Mn2S3 (manganese(III) sulfide) in No. 167 (at 4.5 GPa) was studied in PBEsol+DMFT, where its maximum long-time d-shell magnetic moment in the paramagnetic phase equals 1.703 Bohr magnetons, its largest instantaneous d-shell moment m_inst equals 2.433 Bohr magnetons and its quasiparticle mass enhancement equals 3.579.
Within PBEsol+DMFT, Hf6RhSn2 in P-62m is found to have a maximum long-time d-shell magnetic moment in the paramagnetic phase of 0.000 Bohr magnetons, a largest instantaneous d-shell moment m_inst of 1.249 Bohr magnetons and a quasiparticle mass enhancement of 1.005.
the Nb-Ni compound NbNi2 in No. 71 (+3.6% shear strain between [001] and [100]) was studied in PBEsol+DMFT, where its maximum long-time d-shell magnetic moment in the paramagnetic phase equals 0.088 Bohr magnetons, its largest instantaneous d-shell moment m_inst equals 1.748 Bohr magnetons and its quasiparticle mass enhancement equals 1.314.
RhPd in I41/amd (+1% uniaxial strain along [001]) was studied in PBEsol+DMFT, where its maximum long-time d-shell magnetic moment in the paramagnetic phase equals 0.261 Bohr magnetons, its largest instantaneous d-shell moment m_inst equals 1.316 Bohr magnetons and its quasiparticle mass enhancement equals 1.302.
the titanium tantalum chromium nitride TiTa2CrN4 in No. 160 was studied in PBEsol+DMFT, where its maximum long-time d-shell magnetic moment in the paramagnetic phase equals 1.882 Bohr magnetons and its largest instantaneous d-shell moment m_inst equals 2.441 Bohr magnetons.
MAX-phase V2GaC was studied in PBEsol+DMFT, where its maximum long-time d-shell magnetic moment in the paramagnetic phase equals 0.140 Bohr magnetons, its largest instantaneous d-shell moment m_inst equals 1.794 Bohr magnetons and its quasiparticle mass enhancement equals 1.212.
L10 PtMn (+3% biaxial strain in the (100) plane) was studied in PBEsol+DMFT, where its maximum long-time d-shell magnetic moment in the paramagnetic phase equals 3.851 Bohr magnetons and its largest instantaneous d-shell moment m_inst equals 3.968 Bohr magnetons.
the Ir-Co-Ni compound IrCo5Ni in No. 63 was studied in PBEsol+DMFT, where its maximum long-time d-shell magnetic moment in the paramagnetic phase equals 0.787 Bohr magnetons, its largest instantaneous d-shell moment m_inst equals 1.623 Bohr magnetons and its quasiparticle mass enhancement equals 2.044.
Heusler TaCo2Al (+2% biaxial strain in the (110) plane, other dimensions held) was studied in PBEsol+DMFT, where its maximum long-time d-shell magnetic moment in the paramagnetic phase equals 0.517 Bohr magnetons, its largest instantaneous d-shell moment m_inst equals 1.469 Bohr magnetons and its quasiparticle mass enhancement equals 1.940.
the V-Zn-Ga compound VZnGa2 in No. 119 (-1.2% uniaxial strain along [001]) was studied in PBEsol+DMFT, where its maximum long-time d-shell magnetic moment in the paramagnetic phase equals 0.524 Bohr magnetons, its largest instantaneous d-shell moment m_inst equals 2.011 Bohr magnetons and its quasiparticle mass enhancement equals 1.475.
Within PBEsol+DMFT, the Mn-Co compound MnCo7 in No. 225 (at 9 GPa) is found to have a maximum long-time d-shell magnetic moment in the paramagnetic phase of 1.852 Bohr magnetons, a largest instantaneous d-shell moment m_inst of 2.629 Bohr magnetons and a quasiparticle mass enhancement of 2.156.
MnGa2SbO8 in No. 65 (at 5 GPa) was studied in PBEsol+DMFT, where its maximum long-time d-shell magnetic moment in the paramagnetic phase equals 2.257 Bohr magnetons, its largest instantaneous d-shell moment m_inst equals 2.664 Bohr magnetons and its quasiparticle mass enhancement equals 1.910.
the Mn-Pt-Ni compound MnPtNi2 in No. 123 (on the lattice of MnPtPd2) was studied in PBEsol+DMFT, where its maximum long-time d-shell magnetic moment in the paramagnetic phase equals 3.961 Bohr magnetons and its largest instantaneous d-shell moment m_inst equals 4.058 Bohr magnetons.
Within PBEsol+DMFT, the hafnium vanadium molybdenum nitride HfVMo2N2 in No. 38 is found to have a maximum long-time d-shell magnetic moment in the paramagnetic phase of 0.163 Bohr magnetons, a largest instantaneous d-shell moment m_inst of 1.781 Bohr magnetons and a quasiparticle mass enhancement of 1.198.
Within PBEsol+DMFT, LuNiGa5 in P4/mmm is found to have a maximum long-time d-shell magnetic moment in the paramagnetic phase of 0.022 Bohr magnetons, a largest instantaneous d-shell moment m_inst of 0.984 Bohr magnetons and a quasiparticle mass enhancement of 1.047.
Ca3Mn2CoRu3As6 in No. 22 (on the lattice of Ca3Mn2CoRu3P6) was studied in PBEsol+DMFT, where its maximum long-time d-shell magnetic moment in the paramagnetic phase equals 1.015 Bohr magnetons, its largest instantaneous d-shell moment m_inst equals 2.134 Bohr magnetons and its quasiparticle mass enhancement equals 1.789.
Within PBEsol+DMFT, the Ga-Ru-Ir compound Ga2RuIr in No. 225 is found to have a maximum long-time d-shell magnetic moment in the paramagnetic phase of 0.035 Bohr magnetons, a largest instantaneous d-shell moment m_inst of 1.420 Bohr magnetons and a quasiparticle mass enhancement of 1.087.
Within PBEsol+DMFT, HfFeAs in P-62m (on the lattice of NbFeAs) is found to have a maximum long-time d-shell magnetic moment in the paramagnetic phase of 0.531 Bohr magnetons, a largest instantaneous d-shell moment m_inst of 1.787 Bohr magnetons and a quasiparticle mass enhancement of 1.598.
the Fe-Pd-Mn compound Fe3Pd3Mn2 in No. 47 (+1.6% biaxial strain in the (001) plane) was studied in PBEsol+DMFT (remark: not the ground state), where its maximum long-time d-shell magnetic moment in the paramagnetic phase equals 3.875 Bohr magnetons and its largest instantaneous d-shell moment m_inst equals 3.973 Bohr magnetons.
ordered MoVS0.5Te3.5 in No. 156 (+1% uniaxial strain along [0001], other dimensions held) was studied in PBEsol+DMFT, where its maximum long-time d-shell magnetic moment in the paramagnetic phase equals 0.756 Bohr magnetons, its largest instantaneous d-shell moment m_inst equals 2.006 Bohr magnetons and its quasiparticle mass enhancement equals 1.647.
Within PBEsol+DMFT, the lanthanum titanium boride LaTi2B2 in No. 139 is found to have a maximum long-time d-shell magnetic moment in the paramagnetic phase of 0.205 Bohr magnetons, a largest instantaneous d-shell moment m_inst of 1.579 Bohr magnetons and a quasiparticle mass enhancement of 1.163.
the palladium platinum mercury oxide Pd2PtHg2O8 in No. 12 was studied in PBEsol+DMFT, where its maximum long-time d-shell magnetic moment in the paramagnetic phase equals 0.000 Bohr magnetons and its largest instantaneous d-shell moment m_inst equals 1.116 Bohr magnetons.
the zirconium niobium titanium germanide Zr3NbTi2Ge4 in No. 38 (+0.8% biaxial strain in the (100) plane) was studied in PBEsol+DMFT, where its maximum long-time d-shell magnetic moment in the paramagnetic phase equals 0.285 Bohr magnetons, its largest instantaneous d-shell moment m_inst equals 1.748 Bohr magnetons and its quasiparticle mass enhancement equals 1.150.
Within PBEsol+DMFT, the Hf-Fe-Cu compound Hf4FeCu3 in No. 47 is found to have a maximum long-time d-shell magnetic moment in the paramagnetic phase of 0.276 Bohr magnetons, a largest instantaneous d-shell moment m_inst of 1.702 Bohr magnetons and a quasiparticle mass enhancement of 1.081.
Within PBEsol+DMFT, the V-Fe compound V3Fe in No. 223 is found to have a maximum long-time d-shell magnetic moment in the paramagnetic phase of 0.178 Bohr magnetons, a largest instantaneous d-shell moment m_inst of 1.861 Bohr magnetons and a quasiparticle mass enhancement of 1.288.
Within PBEsol+DMFT, C6H16CoN10O8 in No. 2 is found to have a maximum long-time d-shell magnetic moment in the paramagnetic phase of 2.883 Bohr magnetons and a largest instantaneous d-shell moment m_inst of 2.904 Bohr magnetons.
the potassium molybdenum selenide K3MoSe4 in No. 217 was studied in PBEsol+DMFT, where its maximum long-time d-shell magnetic moment in the paramagnetic phase equals 0.829 Bohr magnetons, its largest instantaneous d-shell moment m_inst equals 1.891 Bohr magnetons and its quasiparticle mass enhancement equals 1.569.
Within PBEsol+DMFT, the Pt-Co-Pd-Ni compound PtCo2PdNi4 in No. 47 (-1% uniaxial strain along [100]) is found to have a maximum long-time d-shell magnetic moment in the paramagnetic phase of 1.498 Bohr magnetons, a largest instantaneous d-shell moment m_inst of 1.844 Bohr magnetons and a quasiparticle mass enhancement of 3.143.
Within PBEsol+DMFT, AlB2-type CrB2 in P6/mmm (+3% biaxial strain in the (0001) plane) is found to have a maximum long-time d-shell magnetic moment in the paramagnetic phase of 0.679 Bohr magnetons, a largest instantaneous d-shell moment m_inst of 1.992 Bohr magnetons and a quasiparticle mass enhancement of 1.667.
the Mn-Co-Pd-Ni compound MnCoPd2Ni2 in No. 10 (-1.5% uniaxial strain along [010]) was studied in PBEsol+DMFT, where its maximum long-time d-shell magnetic moment in the paramagnetic phase equals 3.603 Bohr magnetons and its largest instantaneous d-shell moment m_inst equals 3.752 Bohr magnetons.
Y3Ru2In in P4/mmm was studied in PBEsol+DMFT, where its maximum long-time d-shell magnetic moment in the paramagnetic phase equals 0.045 Bohr magnetons, its largest instantaneous d-shell moment m_inst equals 1.458 Bohr magnetons and its quasiparticle mass enhancement equals 1.077.
SnTiSSe3 in Pm was studied in PBEsol+DMFT, where its maximum long-time d-shell magnetic moment in the paramagnetic phase equals 0.073 Bohr magnetons, its largest instantaneous d-shell moment m_inst equals 1.437 Bohr magnetons and its quasiparticle mass enhancement equals 1.023.